Calculated properties

O-site Cl dopant in a-InGaZnO4, on a threefold-coordinated O site with Ga (1.89, 1.89 Å) and In (2.20 Å) neighbors in the pristine host / r2SCAN (remark: a learned potential made the glass; not checked against measurements; one site in one model) / reaction energy of filling the O vacancy (negative if favourable) (from ½Cl2, charge 0 when empty and +1 when filled, Fermi level at the conduction band minimum): -1.98 eV / reaction energy of filling the O vacancy (negative if favourable) (from ½Cl2, charge +2 when empty and +1 when filled, Fermi level at the conduction band minimum): -0.74 eV